{"formula": "orthorhombic In5Ga2Bi2", "sg": "Cmce, No. 64", "xc": "r2SCAN+rVV10", "interband ε2 (0.5 eV)": 193, "interband ε2 (0.75 eV)": 146, "interband ε2 (1 eV)": 89, "interband ε2 (1.25 eV)": 60, "interband ε2 (1.5 eV)": 45, "interband ε2 (2 eV)": 26}
{"formula": "tetragonal NiGaTe2", "sg": "I-42d, No. 122", "xc": "r2SCAN+rVV10", "bulk over shear modulus": 3.21, "longitudinal sound speed [km/s]": 3.63, "transverse sound speed [km/s]": 1.70, "mean sound speed [km/s]": 1.92, "Debye temperature [K]": 194, "minimum lattice thermal conductivity [W/(m K)]": 0.45}
{"formula": "La2Ag3InGa4", "sg": "P-4m2", "xc": "DFT-r2SCAN", "mean Bader basin volume (La) [Å³]": 23.7, "mean Bader basin volume (Ag) [Å³]": 22.6, "mean Bader basin volume (In) [Å³]": 23.2, "mean Bader basin volume (Ga) [Å³]": 19.5}
{"formula": "monoclinic Ba2ScCl7", "sg": "P21, No. 4", "xc": "r2SCAN+rVV10 shifted to the HSE06 gap", "onset of direct absorption at 1 per μm [eV]": 5.27, "calculated onset above band gap [eV]": 0.20, "onset of direct absorption at 10 per μm [eV]": 5.66, "direct absorption at 589 nm [per μm]": 0.00, "efficiency of an ideal solar cell 0.5 μm thick by direct absorption [%]": 0.0}